harmonic transition-state theory on RPBE//rev-vdW-DF2 gives the reaction MoO2Cl2* + BH2* → MoO2Cl* + BH2Cl* on Mo(111) (remark: the saddle has no imaginary mode on a rigid slab; the barrier may be too low, as DFT didn't follow the whole path; the saddle is mainly another motion than the bond's breaking) a log₁₀(k1/s⁻¹), forward step, per site with θ = 1 for each adsorbed reactant, T = 200 °C of -2.6, a log₁₀(k1/s⁻¹), forward step, per site with θ = 1 for each adsorbed reactant, T = 300 °C of 0.2, a log₁₀(k1/s⁻¹), forward step, per site with θ = 1 for each adsorbed reactant, T = 400 °C of 2.2 and a log10 of the reverse rate constant in s⁻¹ at 300 °C, per site at unit coverages of 3.0.
harmonic transition-state theory on r2SCAN+rVV10//rev-vdW-DF2 predicts that the reaction Rh(CH2CHCH2)3* + H* → Rh(CH2CHCH2)2* + CH3CHCH2* on Rh(111) precovered with 5.1 H per nm² (1.57 nm² of surface per periodic cell) (remark: the same calculation in rev-vdW-DF2 missed its lab check on clean surfaces' barriers; a lower path, on which other bonds change too, may exist; only an estimate, as no saddle converged; the slab's lower magnetic state isn't used; may be too fast, as any rise to the separated fragments isn't counted) has a log₁₀(k1/s⁻¹), forward step, per site with θ = 1 for each adsorbed reactant, T = 200 °C of 7.1, a log₁₀(k1/s⁻¹), forward step, per site with θ = 1 for each adsorbed reactant, T = 300 °C of 8.1 and a log₁₀(k1/s⁻¹), forward step, per site with θ = 1 for each adsorbed reactant, T = 400 °C of 8.8.
harmonic transition-state theory on RPBE//rev-vdW-DF2 gives the reaction O3* → O2* + O* on Ir(111) precovered with 9.7 O per nm² (1.03 nm² cell) (remark: the layer rearranges into a higher form than its reference, and a lower one may exist; it may split as it lands; the search may have missed a lower arrangement of the layer; the barrier may be too low, as DFT didn't follow the whole path) a log10 of the forward rate coefficient in s⁻¹ at 200 °C of 12.8, a log10 of the forward rate coefficient in s⁻¹ at 300 °C of 12.8 and a log10 of the forward rate coefficient in s⁻¹ at 400 °C of 12.8.
harmonic transition-state theory on r2SCAN+rVV10//rev-vdW-DF2 predicts that the splitting of an adsorbed N2H4 molecule into 2 NH2 adspecies on Ru(10-11) (remark: the same calculation in rev-vdW-DF2 missed its lab check on barriers) has a log10 of the forward rate coefficient in s⁻¹ at 200 °C of 9.2, a log10 of the forward rate coefficient in s⁻¹ at 300 °C of 9.9, a log10 of the forward rate coefficient in s⁻¹ at 400 °C of 10.4, a log10 of the reverse rate constant in s⁻¹ at 300 °C, per site at unit coverages of -10.0 and a log10 of the reactive sticking coefficient at 300 °C of 0.0.
harmonic transition-state theory on rev-vdW-DF2 gives the reaction SiF* → F* + Si* on Si-terminated C54-TiSi2(111) (remark: this method missed its lab check on barriers; the surface itself rearranges) a log10 of the forward rate coefficient in s⁻¹ at 200 °C of 2.8, a log10 of the forward rate coefficient in s⁻¹ at 300 °C of 4.6, a log10 of the forward rate coefficient in s⁻¹ at 400 °C of 5.8 and a log10 of the reverse rate constant in s⁻¹ at 300 °C, per site at unit coverages of 5.3.
harmonic transition-state theory on rev-vdW-DF2 predicts that the splitting of an adsorbed C2H2 molecule into 2 CH adspecies on Pt(111) (remark: this method missed its lab check on barriers; no saddle, as the path falls straight to the products) has a log10 of the forward rate coefficient in s⁻¹ at 200 °C of 3.4, a log10 of the forward rate coefficient in s⁻¹ at 300 °C of 5.0, a log10 of the forward rate coefficient in s⁻¹ at 400 °C of 6.2, a log10 of the reverse rate constant in s⁻¹ at 300 °C, per site at unit coverages of -0.9 and a log10 of the reactive sticking coefficient at 300 °C of 0.0.
harmonic transition-state theory on r2SCAN+rVV10//rev-vdW-DF2 gives the dissociation of adsorbed CHNH2 into adsorbed CNH2 and H on W(110) (remark: the same calculation in rev-vdW-DF2 missed its lab check on barriers) a log10 of the forward rate coefficient in s⁻¹ at 200 °C of 10.9, a log10 of the forward rate coefficient in s⁻¹ at 300 °C of 11.3, a log10 of the forward rate coefficient in s⁻¹ at 400 °C of 11.6 and a log10 of the reverse rate constant in s⁻¹ at 300 °C, per site at unit coverages of 4.4.
harmonic transition-state theory on rev-vdW-DF2 gives the reaction CH3O* → HCHO* + H* on Co(0001) (remark: this method missed its lab check on barriers) a log10 of the forward rate coefficient in s⁻¹ at 200 °C of 4.8, a log10 of the forward rate coefficient in s⁻¹ at 300 °C of 6.2, a log10 of the forward rate coefficient in s⁻¹ at 400 °C of 7.2 and a log10 of the reverse rate constant in s⁻¹ at 300 °C, per site at unit coverages of 8.2.
harmonic transition-state theory on rev-vdW-DF2 gives the dissociation of adsorbed CH2C(O)CHC(O)O into adsorbed CH2C(O)CHCO and O on Cu(111) (remark: this method missed its lab check on barriers) a log10 of the forward rate coefficient in s⁻¹ at 200 °C of 2.1, a log10 of the forward rate coefficient in s⁻¹ at 300 °C of 4.1, a log10 of the forward rate coefficient in s⁻¹ at 400 °C of 5.6 and a log10 of the reverse rate constant in s⁻¹ at 300 °C, per site at unit coverages of 11.2.
harmonic transition-state theory on RPBE//rev-vdW-DF2 gives AlClI2(ads) → AlI2(ads) + Cl(ads) on Al3Sc(111) with mixed Al/Sc termination a log10 of the forward rate coefficient in s⁻¹ at 200 °C of 10.4, a log10 of the forward rate coefficient in s⁻¹ at 300 °C of 10.8, a log10 of the forward rate coefficient in s⁻¹ at 400 °C of 11.1, a log10 of the reverse rate constant in s⁻¹ at 300 °C, per site at unit coverages of 10.9 and a log10 of the reactive sticking coefficient at 300 °C of 0.0.
harmonic transition-state theory on RPBE//rev-vdW-DF2 predicts that the step Al(CH3)2Cl2* + Cu* → Al(CH3)Cl2* + Cu(CH3)* on the Al-terminated (001) facet of the θ phase of CuAl2 (remark: the surface itself rearranges) has a log₁₀(k1/s⁻¹), forward step, per site with θ = 1 for each adsorbed reactant, T = 200 °C of 4.2, a log₁₀(k1/s⁻¹), forward step, per site with θ = 1 for each adsorbed reactant, T = 300 °C of 5.7, a log₁₀(k1/s⁻¹), forward step, per site with θ = 1 for each adsorbed reactant, T = 400 °C of 6.8 and a log10 of the reverse rate constant in s⁻¹ at 300 °C, per site at unit coverages of 1.8.
harmonic transition-state theory on RPBE//rev-vdW-DF2 gives the reaction CH2N* → HCN* + H* on Al/Ni-terminated NiAl(110) a log10 of the forward rate coefficient in s⁻¹ at 200 °C of -0.7, a log10 of the forward rate coefficient in s⁻¹ at 300 °C of 1.8, a log10 of the forward rate coefficient in s⁻¹ at 400 °C of 3.5 and a log10 of the reverse rate constant in s⁻¹ at 300 °C, per site at unit coverages of 5.2.
harmonic transition-state theory on RPBE//rev-vdW-DF2 predicts that the reaction MoHCp2* → MoH(Cp)* + (Cp)* on Si-terminated tetragonal MoSi2(112) has a log10 of the forward rate coefficient in s⁻¹ at 200 °C of 2.7, a log10 of the forward rate coefficient in s⁻¹ at 300 °C of 4.5 and a log10 of the forward rate coefficient in s⁻¹ at 400 °C of 5.7.
harmonic transition-state theory on RPBE//rev-vdW-DF2 predicts that the reaction IrCp(CO)2* → Ir(cyclo[CCHCHCHCH])(CO)2* + H* on Si-terminated IrSi(011) (axes b < a < c) has a log10 of the forward rate coefficient in s⁻¹ at 200 °C of 9.3, a log10 of the forward rate coefficient in s⁻¹ at 300 °C of 10.1, a log10 of the forward rate coefficient in s⁻¹ at 400 °C of 10.7, a log10 of the reverse rate constant in s⁻¹ at 300 °C, per site at unit coverages of 4.4 and a log10 of the reactive sticking coefficient at 300 °C of -6.3.
harmonic transition-state theory on r2SCAN+rVV10//rev-vdW-DF2 predicts that loss of one H atom from adsorbed CH3CCHCCH3 to the surface, forming CH3CCHCCH2* and H*, on Al-terminated RuAl(100) (remark: the same calculation in rev-vdW-DF2 missed its lab check on barriers) has a log10 of the forward rate coefficient in s⁻¹ at 200 °C of -1.1, a log10 of the forward rate coefficient in s⁻¹ at 300 °C of 1.2, a log10 of the forward rate coefficient in s⁻¹ at 400 °C of 2.9 and a log10 of the reverse rate constant in s⁻¹ at 300 °C, per site at unit coverages of 4.7.
harmonic transition-state theory on r2SCAN+rVV10//rev-vdW-DF2 predicts that OSiO(ads) → SiO(ads) + O(ads) on RhAl(110) with mixed Al/Rh termination (remark: the same calculation in rev-vdW-DF2 missed its lab check on barriers) has a log10 of the forward rate coefficient in s⁻¹ at 200 °C of 2.6, a log10 of the forward rate coefficient in s⁻¹ at 300 °C of 4.4, a log10 of the forward rate coefficient in s⁻¹ at 400 °C of 5.7 and a log10 of the reverse rate constant in s⁻¹ at 300 °C, per site at unit coverages of 8.0.
harmonic transition-state theory on optB88-vdW//rev-vdW-DF2 gives Ta–ligand bond breaking in Ta(N(CH3)2)3* to form Ta(N(CH3)2)2* and N(CH3)2* on the Si-terminated TaSi2(10-12) slab (remark: the same calculation in rev-vdW-DF2 missed its lab check on barriers; the barrier may be too low, as DFT didn't follow the whole path) a log10 of the forward rate coefficient in s⁻¹ at 200 °C of 8.8, a log10 of the forward rate coefficient in s⁻¹ at 300 °C of 9.6, a log10 of the forward rate coefficient in s⁻¹ at 400 °C of 10.1 and a log10 of the reverse rate constant in s⁻¹ at 300 °C, per site at unit coverages of 6.5.
harmonic transition-state theory on r2SCAN+rVV10//rev-vdW-DF2 predicts that the reaction SiCl2I2* → SiClI2* + Cl* on Si-terminated NiSi2(111) (remark: the same calculation in rev-vdW-DF2 missed its lab check on barriers; a lower path, on which other bonds change too, may exist) has a log10 of the forward rate coefficient in s⁻¹ at 200 °C of 2.1, a log10 of the forward rate coefficient in s⁻¹ at 300 °C of 4.1, a log10 of the forward rate coefficient in s⁻¹ at 400 °C of 5.5, a log10 of the reverse rate constant in s⁻¹ at 300 °C, per site at unit coverages of -7.4 and a log10 of the reactive sticking coefficient at 300 °C of -8.3.